Compound	Case	Functional	Remark	Result
clean Si(001)-2×1	reaction SiHCl3(g) → SiCl3* + H* (dissociative adsorption) at the two atoms of one dimer (bare Si and bare Si), 2.36 nm² cell	rev-vdW-DF2//r2SCAN+rVV10	r2SCAN+rVV10 missed its lab check on barriers	activation barrier relative to the adsorbed state 0.35 eV; energy of the transition state above the separated reactants -0.04 eV; barrier for the reverse reaction 2.25 eV; max(E<sub>j</sub> − E<sub>i</sub>) over all states i and later states j of the reaction path 0.35 eV
a-Si:H with 10 at.% H (H<sub>12</sub>Si<sub>108</sub> model)	reaction Si-Si + H2 → Si-H + H-Si of one molecule with one Si-Si bond, reaction at one typical bond 2.33 Å long, with 4 Si around the attacked silicon and 4 Si around the outgoing one, whose remaining bonds lie 89°, 111° and 134° from the reacting bond	rev-vdW-DF2 on r2SCAN+rVV10 geometries	barely checked against measurements; a learned potential made the glass; other bonds change too; probably about 0.2 eV too low, to judge by coupled cluster on molecules	activation energy relative to the molecule's lowest-energy state next to the bond 1.84 eV
Cl-terminated Si<sub>0.5</sub>Ge<sub>0.5</sub>(100)-(2×1) surface with one Cl per dimer atom	etch step (*Si)GeCl3 → *SiCl + GeCl2(g) (GeCl2 leaving; once the site has reacted with 2 Cl2), initial bond lengths at one Ge site: Ge–Cl 2.17, 2.17, 2.17 Å, Ge–Si 2.52 Å, cell area 1.22 nm²	HSE06-D3(BJ)//r2SCAN+rVV10	r2SCAN+rVV10 missed its lab check on barriers; includes the strain of a crowded layer; one random arrangement of the alloy	activation barrier from an intermediate 0.21 eV; barrier for the reverse step, starting from the adsorbed products 0.91 eV; overall barrier including desorption (largest rise from any state to a later one) 0.50 eV
(2×2)-O/Ru(0001) with 1/4 ML of O at hcp sites	reaction SiMe3(NMe2) → SiMe3* + NMe2* (dissociative adsorption), 1.01 nm² surface cell	r2SCAN+rVV10	this method missed its lab check on barriers; a higher saddle may lie on the way	activation barrier relative to the adsorbed state 0.59 eV; energy of the transition state above the separated reactants -0.62 eV; barrier for the reverse reaction 1.23 eV; max(E<sub>j</sub> − E<sub>i</sub>) over all states i and later states j of the reaction path 0.59 eV
Cu<sub>2</sub>O(100) with 5.6 bridging OH/nm² (model of native copper oxide)	reaction Mo(cht)(CO)3 → C10H7MoO3* + H* (by C-H scission; Mo(cht)(CO)3 = tricarbonyl(cycloheptatriene)molybdenum), 1.43 nm² supercell	r2SCAN+rVV10	this method missed its lab check on barriers	activation energy from the adsorbed state 1.58 eV; saddle-point energy relative to the isolated reactants 0.61 eV
α-cristobalite SiO<sub>2</sub>(101) with 4.9 single Si-OH groups per nm²	reaction O-Zr(NMe2)3* + H2O → O-Zr(NMe2)2(OH)* + HNMe2 (co-reactant's ligand exchange; following O-H* + Zr(NMe2)4 → O-Zr(NMe2)3* + HNMe2; the grafted Zr is bonded to one O and one OH of the surface), 1.63 nm² surface cell	r2SCAN+rVV10	this method missed its lab check on barriers; a barrierless path may exist; a lower path may exist; other bonds change too; the starting surface has a lower form	activation energy relative to the initial point of the path 0.09 eV; energy of the transition state above the separated reactants -0.95 eV; ΔE‡_rev (adsorbed products) 0.48 eV
otherwise H-covered 4H-SiC(0001) with bilayer steps	reaction CH3* + H* → CH2* + H2(g) (elimination from an adsorbed fragment; the group's H leaves with the other site's H, and its C atom bonds to that site) at an atom of a step's edge and a top atom bonded to it (C-CH3 and Si-H), 2.62 nm² cell	ωB97M-V//r2SCAN+rVV10	not checked against measurements	forward activation energy 3.76 eV; ΔE‡_rev (adsorbed products) 1.37 eV
amorphous Ta<sub>2</sub>O<sub>5</sub> network	reaction Ta-O + H2 → Ta-H + H-O of one molecule with one Ta-O bond, for the bond with the lowest-lying transition state identified	r2SCAN+rVV10	barely checked against measurements; a learned potential made the glass; probably about 0.2 eV too low, to judge by coupled cluster on molecules; the search is unsure in glasses with a metal; reducing the cations instead may be far more favourable; the attacked bond doesn't fully break	activation energy relative to the molecule's lowest-energy state next to the bond 0.73 eV
clean Cu(111)	reaction Hhfac → C5HF6O2* + H* (by C-H scission; Hhfac = hexafluoroacetylacetone (enol)), 0.88 nm² supercell	RPBE//r2SCAN+rVV10	r2SCAN+rVV10 missed its lab check on barriers	activation energy from the adsorbed state 0.77 eV; saddle-point energy relative to the isolated reactants 2.63 eV
clean GaN (10-10) facet	reaction AlCl3(g) → AlCl2* + Cl* (dissociative adsorption; AlCl2 goes to the Ga atom and Cl to the N atom) at two bonded surface atoms (bare Ga and bare N), 1.32 nm² surface cell	r2SCAN+rVV10	this method missed its lab check on barriers	activation barrier relative to the adsorbed state 4.13 eV; energy of the transition state above the separated reactants 0.70 eV; barrier for the reverse reaction 0.03 eV
clean (100) surface of TiN	reaction Ru(C6H6)(chd) → Ru(chd)* + C6H6* (Ru(C6H6)(chd) = (benzene)(1,3-cyclohexadiene)ruthenium) at a full inhibitor layer of acetic acid (bound by AcOH → C2H3O2* + ½ H2; 5.6 per nm²), less one molecule per cell,, 1.78 nm² supercell	optB88-vdW//r2SCAN+rVV10	not checked against measurements; from a constrained structure, not a true saddle; its electronic state is in doubt	activation energy from the adsorbed state 0.75 eV
m-HfO<sub>2</sub>(-111) surface with mixed hydroxylation, 2.3 bridging and 2.3 terminal OH per nm²	reaction O-H* + Ir(acac)3 → O-Ir(acac)2* + Hacac (first ligand exchange), 1.31 nm² surface cell	r2SCAN+rVV10	this method missed its lab check on barriers; crowded by its periodic images	activation barrier relative to the adsorbed state 1.68 eV; reverse barrier (from the adsorbed state) 2.57 eV
Ge(111), with one H on each top Ge atom	etch step (*Ge)3GeH + H2(g) → (*Ge)2GeH2 + *GeH (H2 breaking the Ge-Ge back bond), 1.25 nm² cell	rev-vdW-DF2//r2SCAN+rVV10	r2SCAN+rVV10 missed its lab check on barriers	activation barrier relative to the adsorbed reactants 2.64 eV; ΔE<sub>TS</sub> vs. isolated reactants 2.61 eV; reverse activation barrier 1.49 eV
non-crystalline Si<sub>3</sub>N<sub>4</sub> with 4.3 surface NH<sub>2</sub> and 4.3 surface NH per square nanometer	reaction [C2H3O2]* + Hf(OiPr)4 → OiPr* + [C2H3O2]Hf(OiPr)3 (Hf(OiPr)4 = tetraisopropoxohafnium) at a full inhibitor layer of acetic acid (bound by AcOH + NH2* → C2H3O2* + NH3; 4.3 per nm²), 1.16 nm² supercell	ωB97M-V//r2SCAN+rVV10	not checked against measurements; crowded by its periodic images; its edge-sharing tetrahedra may be unusually reactive; one patch of a glass that a learned potential made; the slab has a lower form	activation energy from the adsorbed state 2.24 eV
hydroxylated monoclinic ZrO2(-111), with 4.5 bridging OH per nm²	reaction O-H* + Hf(MeCp)2Me2 → O-Hf(MeCp)Me2* + MeCpH (Hf(MeCp)2Me2 = dimethylbis(methylcyclopentadienyl)hafnium), 1.33 nm² cell	optB88-vdW//r2SCAN+rVV10	r2SCAN+rVV10 missed its lab check on barriers; a lower path may exist	activation energy from the adsorbed state 1.11 eV; saddle-point energy relative to the isolated reactants -0.09 eV
amorphous Si4O5N2	reaction Si-O + HF → Si-F + H-O of one molecule with one Si-O bond, at the bond with the lowest transition state found	r2SCAN on r2SCAN+rVV10 geometries	barely checked against measurements; a learned potential made the glass; probably about 0.2 eV too low, to judge by coupled cluster on molecules	activation energy relative to the molecule's lowest-energy state next to the bond 0.65 eV
Ti(0001) with 0.8 Br/nm² on the terrace	etch step *TiBr2 + *Br → TiBr3(g) (the Ti is an adatom, and takes Br from the terrace), 1.19 nm² surface cell	RPBE//r2SCAN+rVV10	not checked against measurements; its electronic state is in doubt; other bonds change too; r2SCAN+rVV10's magnetism here may be an artefact	barrier height 0.28 eV; barrier for the reverse step, starting from the adsorbed products 0.06 eV
a-TiO<sub>2</sub> (4.1 OH/nm²)	reaction O-H* + Mo(MeCp)(CO)2(NO) → O-Mo(CO)2(NO)* + MeCpH (Mo(MeCp)(CO)2(NO) = dicarbonyl(methylcyclopentadienyl)(nitrosyl)molybdenum), 1.46 nm² supercell	rev-vdW-DF2//r2SCAN+rVV10	r2SCAN+rVV10 missed its lab check on barriers; one patch of a glass that a learned potential made	activation energy from the adsorbed state 1.03 eV; saddle-point energy relative to the isolated reactants 0.23 eV
hydroxyl-terminated α-Al<sub>2</sub>O<sub>3</sub>(0001), 15.3 bridging OH per nm²	reaction O-H* + SiMe3(NEt2) → O-SiMe3* + HNEt2 (first ligand exchange), 1.37 nm² surface cell	HSE06-D3(BJ)//r2SCAN+rVV10	r2SCAN+rVV10 missed its lab check on barriers	activation barrier relative to the adsorbed state 2.16 eV; energy of the transition state above the separated reactants 1.26 eV; ΔE‡_rev (adsorbed products) 2.46 eV; overall energy barrier including desorption (largest rise from any state to a later one) 2.16 eV
a-WO<sub>3</sub> surface (4.1 OH nm⁻²) representing the native oxide of tungsten	reaction aniline → NHPh* + H* (by N-H scission), 1.46 nm² supercell	rev-vdW-DF2//r2SCAN+rVV10	r2SCAN+rVV10 missed its lab check on barriers; one patch of a glass that a learned potential made	activation energy from the adsorbed state 1.62 eV; saddle-point energy relative to the isolated reactants 0.64 eV